Calculated properties

* Ir2PtPdSi4 [Pm], neutral Pt vacancy, 32-atom cell, from the pure elements: DFT-PBEsol ΔEf 2.6 eV
* NbRuCuAl [Pmmm], neutral ruthenium monovacancy (VRu), relative to the pure elements, supercell of 32 atoms: DFT-r2SCAN ΔEf 1.9 eV
* WMo₇N₈ [Pmm2], neutral nitrogen monovacancy (VN) (site 4 of 4), relative to the pure elements, supercell of 32 atoms: PET-MAD-S 1.6 (machine-learned potential) ΔEf 1.5 eV
* EuGe2-type CaSi₂, neutral calcium monovacancy (VCa), 27-atom supercell, Ca-rich conditions: PET-OMAD-S (machine-learned potential) ΔEf 2.3 eV
* InBP2 [P3m1], neutral P vacancy (4-fold site), 36-atom cell, from the pure elements: DFT-r2SCAN ΔEf -0.1 eV
* Pt₂S₃Te [P3m1], neutral sulfur-on-tellurium antisite defect (STe), relative to the pure elements, supercell of 24 atoms: vdW-DF-C09 (remark: doubtful: it includes the strain energy of another functional's geometry) ΔEf -0.8 eV
* In₃PAs₂ [P3m1], neutral arsenic monovacancy (VAs) (site 2 of 2), relative to the pure elements, supercell of 24 atoms: DFT-PBE (remark: doubtful: it includes the strain energy of another functional's geometry) ΔEf 1.9 eV
* TiNb₂TaC₄ [P2/m], neutral tantalum-on-niobium antisite defect (TaNb) (site 2 of 2), relative to the pure elements, supercell of 32 atoms: MACE-MPA-0 (machine-learned potential) ΔEf -0.3 eV
* TaNb₃C₄ [Pm3̄m], neutral niobium-on-tantalum antisite defect (NbTa), relative to the pure elements, supercell of 32 atoms: PW91 (remark: doubtful: it includes the strain energy of another functional's geometry) ΔEf 0.1 eV
* Ga3PAsSb [P3m1], neutral Cu interstitial, 24-atom cell, from the pure elements: DFT-PBEsol (remark: doubtful) ΔEf 1.6 eV
* KZnLaH₆ [P3m1], neutral hydrogen monovacancy (VH) (site 2 of 2), relative to the pure elements, supercell of 54 atoms: PET-OMat-S+D3(BJ) (machine-learned potential) ΔEf 0.9 eV
* Ga₂Al₂GeO₈ [C2/m], neutral oxygen monovacancy (VO) (next to 2 Al and 1 Ge), relative to the pure elements, supercell of 39 atoms: DFT (LDA) (remark: doubtful: it includes the strain energy of another functional's geometry) ΔEf 5.8 eV
* hexagonal La2O3 [P-3m1], neutral O vacancy (6-fold site), 30-atom cell, O-rich: DFT-PBEsol ΔEf 6.4 eV
* zinc-blende GaP [F4̄3m], neutral gallium-on-phosphorus antisite defect (GaP), 32-atom supercell, P-rich conditions: MACE-MPA-0+D3(BJ) (machine-learned potential) ΔEf 2.4 eV
* PbSn₄Te₅ [I4/mmm], neutral tin monovacancy (VSn) (site 2 of 2), relative to the pure elements, supercell of 30 atoms: LAK (remark: doubtful: it includes the strain energy of another functional's geometry) ΔEf 0.5 eV
* VMo₃N₄ [P3̄m1], neutral molybdenum monovacancy (v_{Mo}) (site 1 of 2), relative to the pure elements, supercell of 32 atoms: DFT-PBEsol ΔEf 2.1 eV
* ZrTa₂Si₆ [C222], neutral tantalum monovacancy (VTa), relative to the pure elements, supercell of 36 atoms: DFT-PBE ΔEf 4.0 eV
* SnGeO₄ [P3̄m1], neutral tin monovacancy (VSn), relative to the pure elements, supercell of 24 atoms: SevenNet-0 (machine-learned potential) (remark: doubtful: it includes the strain energy of another functional's geometry) ΔEf 10.0 eV
* PdSe2 [Pa-3], neutral Se vacancy, 24-atom cell, Pd-rich: MACE-MPA-0 (machine-learned potential) ΔEf 0.4 eV
* Cd₂HgS₃ [P3m1], neutral cadmium monovacancy (VCd) (site 1 of 4), relative to the pure elements, supercell of 36 atoms: DFT-PBEsol ΔEf 3.7 eV
* Al₄As₃Bi [P3m1], neutral aluminum monovacancy (VAl) (site 3 of 4), relative to the pure elements, supercell of 32 atoms: DFT-PBE (remark: doubtful: it includes the strain energy of another functional's geometry) ΔEf 1.0 eV
* In3GaAl2N6 [P3m1], neutral N vacancy (site 2 of 6), 36-atom cell, from the pure elements: DFT-PBEsol ΔEf 3.6 eV
* Hg₂Zn₃S₅ [P1], neutral interstitial hydrogen atom (Hᵢ), relative to the pure elements, supercell of 30 atoms: r2SCAN+SOC (remark: doubtful: it includes the strain energy of another functional's geometry) ΔEf 2.3 eV
* Zn4S3Se [P3m1], neutral Zn vacancy (site 4 of 4), 32-atom cell, from the pure elements: PET-OMat-S (machine-learned potential) ΔEf 3.8 eV